| Compound | Space group | Method | Superconducting transition temperature from anisotropic Eliashberg theory with the r2SCAN functional [K] | experimental value |
|---|---|---|---|---|
| PtPb₄ | P4/nbm, no. 125 | anisotropic Eliashberg theory in r2SCAN | 3.5 | superconducting temperature = 2.8 K (tetragonal, related to C16) |